Computed values

WMoO6 (Cmcm) (Cmcm order with 100% unlike pairs) was studied in PBEsol (remark: doubtful: it includes the strain energy of another functional's geometry), where its energy of formation equals -2.1 eV/atom.

Within PBEsol, orthorhombic GeSiO4 (Imm2, No. 44) is found to have an energy of formation of -2.2 eV/atom.

Within PBEsol, tetragonal Ge2Si (I4/mmm, No. 139) is found to have an energy of formation of 0.3 eV/atom.

Within PET-OMat-S (machine-learned potential), cubic Fe3Mg3As4 (P-43m, No. 215) (remark: not the ground state) is found to have an energy of formation of -0.1 eV/atom.

trigonal PbSi5 (P3m1, No. 156) was studied in LDA (remark: doubtful: it includes the strain energy of another functional's geometry), where its energy of formation equals 0.2 eV/atom.

Within r2SCAN, rhombohedral BiCuH4 (R-3m, No. 166) is found to have an energy of formation of 0.6 eV/atom.

monoclinic PdPtSi2 (P21, No. 4) was studied in r2SCAN, where its energy of formation equals -0.6 eV/atom.

Within PET-OMat-S (machine-learned potential), tetragonal Al2Pt4NbTi (P4/mmm, No. 123) is found to have an energy of formation of -0.8 eV/atom.

Within SevenNet-0 (machine-learned potential), rhombohedral Ge3Si5 (R3m, No. 160) is found to have an energy of formation of 0.0 eV/atom.

Within PET-OMat-S+D3(BJ) (machine-learned potential), trigonal GaIn3Se2S2 (P3m1, No. 156) is found to have an energy of formation of -0.5 eV/atom.

monoclinic Ti2W2SSe7 (Pm, No. 6) was studied in PBE+D3(BJ), where its energy of formation equals -0.8 eV/atom.

rhombohedral BiAu5 (R32, No. 155) was studied in PET-OMAD-S (machine-learned potential), where its energy of formation equals 0.0 eV/atom.

monoclinic CuCo7Nb4 (P2/m, No. 10) was studied in RPBE (remark: doubtful: it includes the strain energy of another functional's geometry), where its energy of formation equals -0.1 eV/atom.

Within PBE, orthorhombic PtCoB (Ima2, No. 46) (remark: doubtful: it includes the strain energy of another functional's geometry) is found to have an energy of formation of 0.0 eV/atom.

As measured, TiO2 (P42/mnm) has a formation enthalpy of -945 kJ/mol (rutile, 298 K). Within PBEsol, rutile titanium(IV) oxide (P42/mnm, No. 136) is found to have an energy of formation of -3.1 eV/atom.

Within rev-vdW-DF2, orthorhombic SnMo3S8 (Pmm2, No. 25) is found to have an energy of formation of -0.7 eV/atom.

rhombohedral LiInH2F2 (R3m, No. 160) was studied in PBE+D3(BJ), where its energy of formation equals -1.2 eV/atom.

monoclinic PtVS2Se2 (Pm, No. 6) was studied in PBE (remark: doubtful: it includes the strain energy of another functional's geometry), where its energy of formation equals -0.5 eV/atom.

Within SCAN, trigonal Al2In (P-3m1, No. 164) (remark: doubtful: it includes the strain energy of another functional's geometry) is found to have an energy of formation of 0.1 eV/atom.

monoclinic CdPbSe2 (Cm, No. 8) was studied in rev-vdW-DF2, where its energy of formation equals -0.4 eV/atom.

Within PET-OMAD-S (machine-learned potential), tetragonal Pb2LiCsBr6 (P4/mmm, No. 123) is found to have an energy of formation of -1.2 eV/atom.

Within LAK, CdSc2O4 (Fd-3m) (remark: doubtful: it includes the strain energy of another functional's geometry) is found to have an energy of formation of -3.2 eV/atom.

Within PBEsol, PbSnS2 (Imma) is found to have an energy of formation of -0.5 eV/atom.

Within SCAN, orthorhombic Cu3CTe (Pmmm, No. 47) (remark: doubtful: it includes the strain energy of another functional's geometry) is found to have an energy of formation of 0.5 eV/atom.

Within PBE, B2 AuMg is found to have an energy of formation of -0.6 eV/atom.

Within rev-vdW-DF2, tetragonal Al2PbTe4 (I422, No. 97) is found to have an energy of formation of -0.5 eV/atom.

Fe4VC2P (I4/mcm) was studied in PBE, where its energy of formation equals 0.0 eV/atom.

Within PBEsol, cubic TlY3P4 (Pm-3m, No. 221) is found to have an energy of formation of -1.1 eV/atom.

Experimentally, Mn3Si (Fm-3m) has a formation enthalpy of -137 kJ/mol (298 K). Within LAK, Mn3Si (Pm-3m) (remark: doubtful) is found to have an energy of formation of 0.0 eV/atom.

Within LDA, rhombohedral GaAl3Se6 (R3, No. 146) (remark: doubtful: it includes the strain energy of another functional's geometry) is found to have an energy of formation of -0.7 eV/atom.

Within PBE, orthorhombic Ti2SiGe (Pmmm, No. 47) is found to have an energy of formation of -0.5 eV/atom.

Within SevenNet-l3i5 (machine-learned potential), cubic W4ZrHf (F-43m, No. 216) is found to have an energy of formation of -0.2 eV/atom.